{"formula": "hydrogen interstitial (H_i) in a-In-W-Zn-O with In:W:Zn = 3:1:2", "case": "simulation cell of 155 atoms, sample ID 4", "xc": "r2SCAN", "remark": "a learned potential made the glass; not checked against measurements", "⟨E⟩ over all O sites minus E of the most stable configuration found, charge state +1 [eV]": 1.12, "std. dev. of E over all O sites, charge state +1 [eV]": 0.39}
{"formula": "H_i defect in amorphous Sn-Zn oxide, cation ratio Sn:Zn = 1:1", "case": "simulation cell of 155 atoms, sample ID 6", "xc": "r2SCAN", "remark": "a learned potential made the glass; not checked against measurements", "⟨E⟩ over all O sites minus E of the most stable configuration found, charge state +1 [eV]": 0.88, "std. dev. of E over all O sites, charge state +1 [eV]": 0.33}